Simulation summary

[DFT (r2SCAN)] BaZnGe3 (I4mm): theoretical density = 6.191 g/cm^3, average nearest-neighbor distance = 2.782 Å, lattice parameter a = 4.741 Å, unit-cell edge length c = 10.04 Å, mean first-shell distance ⟨R⟩ for the Ge site = 2.666 Å
[DFT (r2SCAN)] tetragonal Na2O4U (I4/mmm): theoretical density = 5.277 g/cm^3, average nearest-neighbor distance = 2.074 Å, lattice parameter a = 4.335 Å, unit-cell edge length c = 11.65 Å, avg. NN distance at the Na site (9 neighbors) = 2.835 Å [experiment: Na2O4U (orthorhombic, Fmmm): density 5.51 g/cm³]
[DFT (r2SCAN)] rhombohedral AlFe2Mn2 (R-3m): theoretical density = 6.301 g/cm^3, average nearest-neighbor distance = 2.540 Å, lattice parameter a = 4.162 Å, unit-cell edge length c = 13.10 Å, avg. NN distance at the Mn site (8 neighbors) = 2.589 Å
[r2SCAN+D3(BJ)] monoclinic NbS2Te2Zr (Cm): theoretical density = 5.576 g/cm^3, average nearest-neighbor distance = 2.604 Å, lattice parameter a = 14.02 Å, lattice parameter b = 3.649 Å, unit-cell edge length c = 6.338 Å, conventional unit-cell parameter β = 112.4 deg
[DFT (PBEsol)] monoclinic F2Na (C2/m): theoretical density = 2.638 g/cm^3, average nearest-neighbor distance = 2.004 Å, lattice parameter a = 5.979 Å, lattice parameter b = 4.290 Å, unit-cell edge length c = 5.989 Å, conventional unit-cell parameter β = 91.21 deg
[DFT (r2SCAN)] tetragonal Ag5Sn2 (P4/mmm): theoretical density = 9.014 g/cm^3, average nearest-neighbor distance = 2.875 Å, lattice parameter a = 4.266 Å, unit-cell edge length c = 7.864 Å, mean first-shell distance ⟨R⟩ for the Ag site = 2.964 Å
[DFT (r2SCAN)] tetragonal BaGa3Pt (I4mm): theoretical density = 8.238 g/cm^3, average nearest-neighbor distance = 2.732 Å, lattice parameter a = 4.522 Å, unit-cell edge length c = 10.68 Å, mean first-shell distance ⟨R⟩ for the Ga site = 2.646 Å
[DFT (r2SCAN)] monoclinic AgHgPSe4 (Pc): theoretical density = 6.102 g/cm^3, average nearest-neighbor distance = 2.351 Å, lattice parameter a = 6.578 Å, lattice parameter b = 6.748 Å, unit-cell edge length c = 10.28 Å, conventional unit-cell parameter β = 128.6 deg